Calculated properties

Compound & Case & Functional & Remark & Result \\
\hline
Ti(CH3)(NH)Cl3* fragmentation step giving Ti(CH3)Cl3* + NH* on a TiN(100) slab with an N/Ti mixed termination & - & r2SCAN+rVV10//rev-vdW-DF2 & this method puts whole depositions too far uphill & ΔE_r (each adsorbed species calculated separately) 0.51 eV \\
slab of Si(110) whose top-layer atoms are each capped with one H & etch step F2(g) → F (on a further H) + F (on the site's neighbour Si), with the surface's Si-H parted, which frees HF (the first reaction of F2 near the Si-Si chain bond of (*Si)(*SiH)2SiF), in-plane cell area of 1.25 nm² & rev-vdW-DF2//r2SCAN+rVV10 & not checked against measurements & energy of the product state with respect to the non-interacting reactants -6.65 eV \\
reaction Co(tmeda)Cl* → Co(tmeda)* + Cl* on Co/Si-terminated CoSi(100) & tmeda: tetramethylethylenediamine & RPBE//rev-vdW-DF2 & this method puts whole depositions too far uphill & ΔE_r (each adsorbed species calculated separately) 0.33 eV \\
SiF3N(CH3)2(ads) → SiF2N(CH3)2(ads) + F(ads) on Si-terminated PtSi(011) (axes b < a < c) & - & optB88-vdW//rev-vdW-DF2 & not checked against measurements & ΔE_r (each adsorbed species calculated separately) -1.11 eV \\
bare Ru(0001) & reaction HfCpCl3 → Hf(C5H5)Cl2* + Cl* (HfCpCl3 = trichloro(cyclopentadienyl)hafnium) at a full inhibitor layer of acetylacetone (enol) (bound by Hacac → C5H7O2* + ½ H2; 2.5 per nm²), less one molecule per cell,, 1.57 nm² cell & rev-vdW-DF2//r2SCAN+rVV10 & not checked against measurements; the inhibitors move aside, over an unknown barrier & ΔE_r for forming the adsorbed products from the non-interacting reactants -1.64 eV \\
clean Cu(111) surface & reaction HfCp(OMe)3 → Hf(C5H5)(OMe)2* + OMe* (HfCp(OMe)3 = (cyclopentadienyl)trimethoxohafnium), supercell area of 0.88 nm² & rev-vdW-DF2//r2SCAN+rVV10 & not checked against measurements & reaction energy to the adsorbed products relative to the separated reactants (annealed surface) -0.50 eV \\
formation of TiF* and an adsorbed fluorine atom from TiF2* on silicon-terminated C49-type TiSi2(021) (Miller indices for a < c < b) & - & rev-vdW-DF2 & this method puts whole depositions too far uphill; the surface itself rearranges & ΔE_r (each adsorbed species calculated separately) -0.01 eV \\
the reaction Ir(MeCp)* → Ir(cyclo[C(CH2)CHCHCHCH])* + H* on Ir(211) & - & r2SCAN+rVV10//rev-vdW-DF2 & this method puts whole depositions too far uphill & ΔE_r (each adsorbed species calculated separately) -1.11 eV \\
methylated amorphous SiO2 with 2.8 Si-CH3/nm² and 1.4 OH/nm² (model of SiOCH) & reaction [C8H18O3P]* + Ru(tmm)(CO)3 → [C8H18O3P]Ru(tmm)(CO)2* + CO (Ru(tmm)(CO)3 = tricarbonyl(trimethylenemethane)ruthenium) at a full inhibitor layer of octylphosphonic acid (bound by OctPO3H2 + OH* → PC8H18O3* + H2O; 0.7 per nm²), supercell area of 1.45 nm² & ωB97M-V//r2SCAN+rVV10 & not checked against measurements; one patch of a glass that a learned potential made; the slab may have a lower form & ΔE_r for forming the adsorbed products from the non-interacting reactants 0.63 eV \\
reaction Rh(Me-amd)* → Rh* + Me-amd* on Rh(111) & Me-amd: N,N'-dimethylacetamidinate & RPBE//rev-vdW-DF2 & this method puts whole depositions too far uphill & ΔE_r (each adsorbed species calculated separately) -0.14 eV \\
reaction CCHCHCHCC* + O* → CCCHCHCC* + OH* on the Mo(111) surface & - & RPBE//rev-vdW-DF2 & not checked against measurements & ΔE_r (each adsorbed species calculated separately) 0.01 eV \\
surface reaction Si3H8_ads + I_ads → SiH3SiH2SiH2_ads + HI_ads on Si-terminated Mo3Si(110) & - & optB88-vdW//rev-vdW-DF2 & not checked against measurements; an adsorbate has partly split & ΔE_r (each adsorbed species calculated separately) 0.99 eV \\
PF2* → PF* + F* on the Si-terminated tetragonal MoSi2(112) surface & - & optB88-vdW//rev-vdW-DF2 & not checked against measurements & ΔE_r (each adsorbed species calculated separately) -1.42 eV \\
surface reaction Al(N(CH3)2)2(Me-amd)(ads) → Al(N(CH3)2)(Me-amd)(ads) + N(CH3)2(ads) on Al/Ir-terminated IrAl(110) & Me-amd: N,N'-dimethylacetamidinate & RPBE//rev-vdW-DF2 & this method puts whole depositions too far uphill & ΔE_r (each adsorbed species calculated separately) -0.61 eV \\
H-terminated Ge(001)-(2×1) under −3.0% biaxial strain & reaction H* + H* → H2(g) (recombinative desorption) at neighbouring atoms of two dimers in one row (Ge-H and Ge-H), surface supercell of 2.41 nm² & rev-vdW-DF2//r2SCAN+rVV10 & not checked against measurements & ΔE to the non-interacting products (reaction energy) 1.16 eV \\
fluorinated (-111)-oriented slab of monoclinic ZrO2 with 18.0 × 10¹⁴ fluorine atoms per cm² & etch step *ZrF5 + *O + HF(g) + H2O(g) → *ZrF5-F + *O-H + H2O(g) (HF splitting its H-F bond over ZrF5 and O, with H2O as the proton's relay), cell area 1.33 nm² & HSE06-D3(BJ)//r2SCAN+rVV10 & not checked against measurements; other bonds change too; the product is barely a minimum; the product isn't quite the equation's; the surface is metastable, as it has a lower form & reaction energy from the separated reactants to the adsorbed products, before desorption -0.51 eV; energy of the desorbed gaseous product relative to its adsorbed state 0.73 eV \\
amorphous Ta2O5 with 4.7 OH groups per square nanometer & reaction O-Hf(C5H5)(NMe2)2* + H2O → O-Hf(C5H5)(NMe2)(OH)* + HNMe2 (co-reactant's ligand exchange; following O-H* + HfCp(NMe2)3 → O-Hf(C5H5)(NMe2)2* + HNMe2; the grafted Hf is bonded to one O of the surface), surface supercell of 1.27 nm² & rev-vdW-DF2//r2SCAN+rVV10 & not checked against measurements; one patch of a glass that a learned potential made; other bonds change too & E(separated products) − E(separated reactants) 0.20 eV; reaction energy from separated reactants to adsorbed products, before desorption -1.02 eV; energy needed to release the adsorbed product into the gas phase 1.22 eV \\
otherwise clean Si(001)-(2×1) with one subsurface Ge atom directly below the reaction site & reaction GeH3* → GeH2* + H* (decomposition of an adsorbed fragment; the group's H moves to a surface Si atom that is two bonds from its site, and its Ge atom bonds to a surface Si atom that is three or more bonds from its site) at the two atoms of one dimer (Si-GeH3 and Si-H), surface supercell of 2.36 nm² & RPBE//r2SCAN+rVV10 & not checked against measurements & reaction energy for forming the product at the most favorable site found -0.92 eV \\
the reaction Al(CH3CH(CH2)CH3)2(CH3)* → Al(CH3CH(CH2)CH3)2* + CH3* on Al-terminated Al3Ti(110) & - & rev-vdW-DF2 & this method puts whole depositions too far uphill & ΔE_r (each adsorbed species calculated separately) -0.25 eV \\
amorphous HfO2 surface bearing 6.7 OH groups per nm² & reaction O-H* + HfCp(NMe2)3 → O-Hf(C5H5)(NMe2)2* + HNMe2 (HfCp(NMe2)3 = (cyclopentadienyl)tris(dimethylamido)hafnium) at a full inhibitor layer of trichloro(propyl)silane (bound by Si(nPr)Cl3 + H* → SiC3H7Cl2* + HCl; 2.5 per nm²), less one molecule per cell,, supercell area of 1.19 nm² & rev-vdW-DF2//r2SCAN+rVV10 & not checked against measurements; a surface atom is drawn up, over an unknown barrier; one patch of a glass that a learned potential made & ΔE_r for forming the adsorbed products from the non-interacting reactants -0.46 eV; E(separated products) − E(separated reactants) -0.02 eV \\
elementary step AlH(CH3)2* → Al(CH3)2* + H* on the Al-terminated (110) surface of γ-TiAl & - & rev-vdW-DF2 & this method puts whole depositions too far uphill & ΔE_r (each adsorbed species calculated separately) -0.22 eV \\
reaction Al(MeCp)(CH3)2* → Al(CH3)2* + (MeCp)* on Al/Sc-terminated Al3Sc(111) & - & RPBE//rev-vdW-DF2 & this method puts whole depositions too far uphill & ΔE_r (each adsorbed species calculated separately) -1.01 eV \\
amorphous InGaZnO4 with 6.9 OH groups per square nanometer & reaction O-GaMe2* + H2O → O-GaMe(OH)* + CH4 (co-reactant's ligand exchange; following O-H* + GaMe3 → O-GaMe2* + CH4; the grafted Ga is bonded to two O of the surface), surface supercell of 1.16 nm² & ωB97M-V//r2SCAN+rVV10 & not checked against measurements; one patch of a glass that a learned potential made; other bonds change too & E(separated products) − E(separated reactants) -0.78 eV; reaction energy from separated reactants to adsorbed products, before desorption -0.99 eV; energy needed to release the adsorbed product into the gas phase 0.22 eV \\
HCl* → Cl* + H* on Si-terminated NiSi2(111) & - & r2SCAN+rVV10//rev-vdW-DF2 & not checked against measurements & ΔE_r (each adsorbed species calculated separately) -1.62 eV \\
surface reaction CHCCHCC_ads → CCCHCC_ads + H_ads on CoAl(110), Al/Co termination & - & optB88-vdW//rev-vdW-DF2 & not checked against measurements & ΔE_r (each adsorbed species calculated separately) 0.27 eV \\
a-Si2N2O with mixed termination (1.7 NH2 + 3.4 OH + 3.4 NH per nm²) & reaction O-H* + BCl3 → O-BCl2* + HCl, supercell area of 1.18 nm² & optB88-vdW//r2SCAN+rVV10 & not checked against measurements; its edge-sharing tetrahedra may be unusually reactive; one patch of a glass that a learned potential made; the adsorbed by-product has given its proton to another atom; the slab has a lower form & ΔE_r for forming the adsorbed products from the non-interacting reactants -1.59 eV; energy cost of desorbing the volatile by-product 0.73 eV \\
NH3* + I* → NH2* + HI* on Ru/Si-terminated CsCl-type RuSi(110) & - & optB88-vdW//rev-vdW-DF2 & not checked against measurements & ΔE_r (each adsorbed species calculated separately) 1.66 eV \\
splitting of surface-bound MoO2(NH3) into surface-bound MoO2(NH2) and one hydrogen adatom on the (001) face of beta-Mo2N terminated by molybdenum and nitrogen & - & rev-vdW-DF2 & this method puts whole depositions too far uphill & ΔE_r (each adsorbed species calculated separately) -0.36 eV \\
surface reaction CH3C(CH)N_ads → CH3C(C)N_ads + H_ads on NiAl(110), Al/Ni termination & - & optB88-vdW//rev-vdW-DF2 & not checked against measurements & ΔE_r (each adsorbed species calculated separately) 0.52 eV \\
elementary step *AlH(N(CH3)3) → *AlH + *N(CH3)3 on the (110) surface of tungsten & - & optB88-vdW//rev-vdW-DF2 & this method puts whole depositions too far uphill & ΔE_r (each adsorbed species calculated separately) 0.47 eV \\
the reaction Ti(CH3)2* → Ti(CH3)* + CH3* on Si-terminated TiSi(210) (axes b < c < a) & - & optB88-vdW//rev-vdW-DF2 & this method puts whole depositions too far uphill & ΔE_r (each adsorbed species calculated separately) 0.84 eV \\
native oxide of molybdenum, modeled as amorphous MoO3 with 4.1 OH per nm² & reaction O-H* + MoCl5 → O-MoCl4* + HCl (with that O pulled off the surface), supercell area of 1.46 nm² & HSE06-D3(BJ)//r2SCAN+rVV10 & not checked against measurements; one patch of a glass that a learned potential made; other bonds change too & E(separated products) − E(separated reactants) -0.84 eV \\